Task: estimate the PBEsol on r2SCAN+rVV10 geometries result for Ruddlesden-Popper Sr3Ti2O7 with 2 La_Sr + 2 Al_Ti in a supercell of 2 formula units (lowest arrangement found, stress-free, space group Cmcm, the ideal Ruddlesden-Popper cell's axes a ≤ b) (remark: not checked against measurements).
Answer: average BEC of Al along a 3.76 e, average Al Born charge Z* parallel to b 3.76 e, mean Al Born charge Z* parallel to the c axis 3.13 e, average BEC of Ti along a 5.32 e, average Ti Born charge Z* parallel to b 5.32 e and mean Ti Born charge Z* parallel to the c axis 4.94 e

Task: estimate the PBEsol on r2SCAN+rVV10 geometries result for rutile TiO2 codoped with 1 Al_Ti and 1 Cl_O per 8 f.u. (lowest-energy config. found, stress = 0, SG Cm, ideal rutile axes, a ≤ b) (remark: not checked against measurements).
Answer: average BEC of Al along a 3.60 e, average Al Born charge Z* parallel to b 3.60 e, mean Al Born charge Z* parallel to the c axis 3.96 e, average BEC of Ti along a 5.43 e, average Ti Born charge Z* parallel to b 5.43 e and mean Ti Born charge Z* parallel to the c axis 6.73 e

Task: estimate the PBEsol on r2SCAN+rVV10 geometries result for Al-doped rutile TiO2 with 2 Al replacing Ti and 1 O vacancy per 16 formula units (film orientation: (101), biaxial strain: +2%, space group: P1, configuration: lowest in energy found, axes: ideal rutile cell) (remark: not checked against measurements; the rutile cell can't hold a distortion that may lower it; for one orientation of the dopants).
Answer: average BEC of Al along a 3.89 e, average Al Born charge Z* parallel to b 3.92 e, mean Al Born charge Z* parallel to the c axis 3.50 e, average BEC of Ti along a 5.26 e, average Ti Born charge Z* parallel to b 5.32 e and mean Ti Born charge Z* parallel to the c axis 6.98 e

Task: estimate the PBEsol on r2SCAN+rVV10 geometries result for Al-doped rutile TiO2 with 2 Al replacing Ti and 1 O vacancy per 8 formula units ((001) film, biaxial strain ε = -1%, minimum-energy configuration among those sampled, Cm space group, ideal rutile coordinates with a ≤ b) (remark: not checked against measurements).
Answer: average BEC of Al along a 3.45 e, average Al Born charge Z* parallel to b 3.45 e, mean Al Born charge Z* parallel to the c axis 3.49 e, average BEC of Ti along a 5.29 e, average Ti Born charge Z* parallel to b 5.29 e and mean Ti Born charge Z* parallel to the c axis 6.38 e